Computed values

Within r²SCAN+rVV10, the band of the Ge-Si stretch of SiH2 bonded to C and Ge (mixed with the motion of the slab's own bonds; one mode per cell) at the reacting site after the step SiH3CH3(g) → SiH2CH3* + H* (at the two atoms of one dimer (bare Si and bare Ge)) on bare Si(001)-2×1 (slab model with a cell area of 2.4 nm²) (remark: the product may have lower forms) is found to have a band position (harmonic approximation) of 354 cm^-1 and a harmonic wavenumber after deuteration (H → D) of 338 cm^-1. Within r²SCAN+rVV10, the band of the rock of CH3 bonded to Si (mixed with the antisymmetric Si-C stretch of CH3 bonded to Si; the 2nd highest in wavenumber of 3 such; 2 modes per cell) at the reacting site after the step O-H* + SiMe3(NMe2) → O-SiMe3* + HNMe2 on dried amorphous SiO₂ slab with a free OH coverage of 1.4 per nm² and strained Si exposed at the surface (slab model with a cell area of 1.5 nm²) (remark: such values missed their lab check in r2SCAN+rVV10; one small patch, and a learned potential made the glass; the product may have lower forms) is found to have an intensity-weighted centroid of the harmonic frequencies of 768 cm^-1 and a harmonic wavenumber after deuteration (H → D) of 626 cm^-1. Within r²SCAN+rVV10, a gain peak (mostly the antisymmetric Si-N stretch of N bonded to Hf and two Si) in the infrared difference spectrum (after less before, reacting groups only, field normal to the surface, 20 cm-1 line width) of the step N-H* + Hf(OMe)4 → N-Hf(OMe)3* + MeOH on β-Si3N4(0001) with 6.0 NH2 and 6.0 NH per nm² (1.5 nm² cell) (remark: such values missed their lab check in r2SCAN+rVV10; the product may have lower forms) is found to have a band position (harmonic approximation) of 1081 cm^-1. Within HSE06 at r²SCAN's lattice, S incorporated on the O sublattice neighboring a H interstitial defect in monoclinic hafnium oxide (charge +1, at a 3-fold site of O, C1 symmetry, local vibrational mode: the highest of 2, mainly a stretch of O-H) is found to have a harmonic wavenumber ν̃ of 3615 cm^-1.